We ran r²SCAN+D3(BJ) on ZrSnSe4 in P-1 and found that its computed band gap is 0.00 eV.